Computed values

vdW-DF3-opt1 gives Ge-site Bi (BiGe) in TiMoSiGe (Pmm2) (on 1 of 8 sublattice sites) a density of states within about 0.4 eV of the Fermi level of 0.700 states/eV per atom.
HISS predicts that the (010) face of Cd₂HgSe₂Te (Cm) (film 11.0 angstroms in thickness) has a calculated smallest direct gap of 1.978 eV.